First-principles data

| crystal | system | method | remark | result |
|---|---|---|---|---|
| Si3N4/GaN stack with interfaces on the polar GaN faces | N atom (bonded to 3 Si at 1.69 to 2.14 Å; 2.7 Å from the defect's centre; 3.4 Å into the amorphous Si3N4 from the interface at the Ga face (0001) of GaN) at an N vacancy (charge -1; 3.7 Å into the amorphous Si3N4 from the interface at the Ga face (0001) of GaN) in a stack | PBEsol ΔSCF on HSE06 geometries | atoms' shifts narrowly missed their lab check; one small model of the interface; includes a wider rearrangement of the stack; atoms move off their sites | contribution of final-state screening to the nitrogen 1s XPS shift compared with the same atom without the defect -0.57 eV |
| AlN(0001), with NH2 on three in four of the top Al atoms and NH3 on the rest | surface N atom (bonded to 3 H and Al; donating 2 H bonds to N, donating an H bond to O; 0.1 Å below the adsorbate-free surface's top heavy atom) beside reacted HCOOH (split into CHO2 (with no bond to the surface) and H (on N)), coverage 1.00 per nm² | r2SCAN ΔSCF on r2SCAN+rVV10 geometries | its lab check passed, but had no case like this; the slab has an unscreened polarization field; other products may be lower | final-state contribution to the N 1s core-level shift relative to the substrate peak 1.19 eV |